{"compound": "polar orthorhombic (Pca21) HfO2 with Er on 6.25% of the cation sites and compensating vacancies on 1.56% of the O sites", "system": "stress-free, one quasi-random Hf30Er2O63 cell, lowest unconstrained path found for polarization reversal in 32 formula units", "method": "HSE06 on r2SCAN+rVV10 geometries", "remark": "not checked against measurements", "switching barrier [meV per formula unit]": 61.4}
{"compound": "polar orthorhombic (Pca21) ZrO2 with Al on 6.25% of the cation sites and F on 3.12% of the anion sites", "system": "stress-free, one quasi-random Zr30Al2O62F2 cell, uniform polarization reversal through the tetragonal structure", "method": "PBEsol", "remark": "not checked against measurements", "switching barrier [meV per formula unit]": 41.7, "energy of the reversed state relative to the start, with the dopants left in place [meV per formula unit]": 24.1, "spontaneous polarization (half the charge switched along c) [μC/cm²]": 45.8}